the (100) W2Mo3 surface (C2/m, #12) (t_film = 6.4 Å) was studied in DFT-PBEsol, where its average DOS within approximately ±0.2 eV of the Fermi level equals 1.042 states/eV per atom.
CoNi2 (P-3m1, #164) was studied in DFT-r2SCAN, where its average DOS within approximately ±0.2 eV of the Fermi level equals 1.008 states/eV per atom, its Fermi velocity averaged over the Fermi surface equals 3.582 10⁵ m/s, its spin polarisation in the vicinity of the Fermi level equals -73.05 % and its maximum spin magnetic moment on a single atom equals 1.898 Bohr magnetons.
Within DFT (LDA), the (111) cubic TiH2 surface (t_film = 10.2 Å) is found to have an average DOS within approximately ±0.2 eV of the Fermi level of 0.777 states/eV per atom.
Within r²SCAN+rVV10, the (001) fcc Cu surface (t_film = 19.6 Å) is found to have an average DOS within approximately ±0.2 eV of the Fermi level of 0.308 states/eV per atom.
Within DFT-PBEsol, the (100) Cu3Sn surface (Pmmn, #59) (t_film = 6.5 Å) is found to have an average DOS within approximately ±0.2 eV of the Fermi level of 0.381 states/eV per atom.
Within LDA+U, Ba2CuO3 (Immm, #71) is found to have an average DOS within approximately ±0.2 eV of the Fermi level of 0.119 states/eV per atom.
Within DFT-PBE, TaWMo (Fmm2, #42) is found to have an average DOS within approximately ±0.2 eV of the Fermi level of 0.493 states/eV per atom and a Fermi velocity averaged over the Fermi surface of 7.450 10⁵ m/s.
Within DFT-r2SCAN, HfZrH4 (C2/m, #12) is found to have an average DOS within approximately ±0.2 eV of the Fermi level of 0.178 states/eV per atom.
Within DFT-PBEsol, the (11-20) BiPd surface (P6_3/mmc, #194) (t_film = 6.4 Å) is found to have an average DOS within approximately ±0.2 eV of the Fermi level of 0.749 states/eV per atom.
Within DFT-PBEsol, the (100) Ti2GaSeS2 surface (C2, #5) (t_film = 14.1 Å) is found to have an average DOS within approximately ±0.2 eV of the Fermi level of 0.550 states/eV per atom.
the (100) γ-Nb4N3 surface (t_film = 10.9 Å) was studied in DFT-PBEsol, where its average DOS within approximately ±0.2 eV of the Fermi level equals 0.446 states/eV per atom.
Within DFT-PBEsol, Ir2NiSi6 (I4/mmm, #139) is found to have an average DOS within approximately ±0.2 eV of the Fermi level of 0.267 states/eV per atom.
Within PBE+D3(BJ), a 2D slab of black As (2-layer slab) (remark: doubtful) is found to have an average DOS within approximately ±0.2 eV of the Fermi level of 0.043 states/eV per atom.
The (010) surface of Ta2NbCN2 (Amm2) (13.8 Å film) was studied in DFT-PBE, where its average DOS within approximately ±0.2 eV of the Fermi level equals 0.392 states/eV per atom.
Within DFT-PBEsol, the (110) MoB4 surface (Immm, #71) (t_film = 12.6 Å) is found to have an average DOS within approximately ±0.2 eV of the Fermi level of 0.205 states/eV per atom.
Within DFT-PBEsol, the (0001) surface of WMo3 (R-3m) (4.6 Å film) is found to have an average DOS within approximately ±0.2 eV of the Fermi level of 0.704 states/eV per atom.
Within DFT-PBEsol, a (001) surface slab of AuGa (ca. 13 Å thick, outermost gallium exchanged for tin) is found to have an average DOS within approximately ±0.2 eV of the Fermi level of 0.428 states/eV per atom.
A (010) film of InSb (about 9 Å thick, with As for the outermost Sb) was studied in DFT (LDA) (remark: doubtful), where its average DOS within approximately ±0.2 eV of the Fermi level equals 0.497 states/eV per atom.
Within vdW-DF-cx, CoNiAl2 (P2_1, #4) is found to have an average DOS within approximately ±0.2 eV of the Fermi level of 0.758 states/eV per atom.
Within DFT-PBE, the (010) CoPtGeSi surface (Pmc2_1, #26) (t_film = 12.1 Å) is found to have an average DOS within approximately ±0.2 eV of the Fermi level of 0.355 states/eV per atom.
Within DFT-PBEsol, the (001) ZrTiSi4 surface (P2/c, #13) (t_film = 6.4 Å) is found to have an average DOS within approximately ±0.2 eV of the Fermi level of 0.466 states/eV per atom.
Within DFT-r2SCAN, the (100) surface of NbWSi4 (C2/m) (8.0 Å film) is found to have an average DOS within approximately ±0.2 eV of the Fermi level of 0.547 states/eV per atom.
Within DFT-PBE, the (010) surface of MnP-type ZrTe (Pnma) (5.7 Å film) is found to have an average DOS within approximately ±0.2 eV of the Fermi level of 0.809 states/eV per atom.
Within WC, a (110) surface slab of NaBi (thickness ≈ 12 Å, indexed as {100} in the underlying cubic cell) (remark: doubtful) is found to have an average DOS within approximately ±0.2 eV of the Fermi level of 0.634 states/eV per atom.